TaSe2, two-dimensional structure, uniaxial Δa/a_0 = -1.5%, with a the shortest lattice vector by PET-MAD-S 1.6 (machine-learned potential) → strain energy 1.837 meV per atom, uniaxial stress (tension positive) -1.085 N/m
monoclinic KCrAs2S7 in C2, biaxially strained by +0.8% in the (001) plane by SevenNet-0 (machine-learned potential) → strain energy 0.465 meV per atom, mean in-plane normal stress in the tension-positive convention 0.342 GPa
trigonal InGaAlP3 in P3m1, +2.4% [1-100]/[0001] shear strain by SevenNet-l3i5 (machine-learned potential) → strain energy 1.262 meV per atom, shear stress 0.751 GPa
orthorhombic Nb2CN in Imm2, biaxially strained by +3% in the (010) plane by PET-MAD-S 1.6 (machine-learned potential) → strain energy 34.11 meV per atom, mean in-plane normal stress in the tension-positive convention 15.76 GPa
rhombohedral LaYGa2O6 in R32, [0001] axis strained uniaxially by -1% by PET-OMat-S (machine-learned potential) → strain energy 0.826 meV per atom, uniaxial stress (tension positive) -2.264 GPa
hexagonal WMoS2Se2 in P-6m2, biaxially strained by -4.5% in the (0001) plane by PET-OMAD-S+D3(BJ) (machine-learned potential) → strain energy 68.25 meV per atom, mean in-plane normal stress in the tension-positive convention -14.54 GPa
tetragonal Pb2HfTiO6 in I4/m, biaxially strained by +1.6% in the (001) plane by PET-MAD-S 1.6+D3(BJ) (machine-learned potential) → strain energy 5.917 meV per atom, mean in-plane normal stress in the tension-positive convention 4.506 GPa
wurtzite SiGe in P63mc, -1% uniaxial strain along [1-100] by DFT (LDA) → strain energy 1.069 meV per atom, uniaxial stress (tension positive) -1.667 GPa